At the harmonic transition-state theory on r2SCAN+rVV10//rev-vdW-DF2 level, MoO₂Cl₂* dissociation to MoO₂Cl* + Cl* on Al/Mo(110) with 14.3 Al atoms/nm² (lateral cell area: 1.12 nm²) (remark: the same calculation in rev-vdW-DF2 missed its lab check on clean surfaces' barriers; may be too fast, as any rise to the separated fragments isn't counted) shows a log10 of the reaction probability per collision from the gas (300 °C) of 0.0.

According to harmonic transition-state theory on rev-vdW-DF2, Ru(acac)3(ads) → Ru(CH₃C(O)CHC(CH₂)O)(acac)2(ads) + H(ads) on C₂H₅-precovered Ru(0001) (3.1 C₂H₅/nm²) (1.59 nm² cell, acac: acetylacetonate) (remark: this method missed its lab check on clean surfaces' barriers; any barrier to entering the layer is left out; may be too fast, as any rise to the separated fragments isn't counted) has a log10 of the reaction probability per collision from the gas (300 °C, if the layer doesn't block it) of 0.0.